When a single H atom inserted into amorphous TiSi (mean over cells, at the highest saddle of the easiest endless path) is calculated with r²SCAN (remark: a learned potential made the glass), the distance from H to the nearest host atom is 1.71 Å and the coordination number of H is 3.